formula, functional, remark, BDE at 298 K [kJ mol⁻¹]
gas-phase reaction CuCl(CO) → CuCl + CO, r2SCAN-D4//PBE0-D3(BJ), this method missed its lab check, 220.1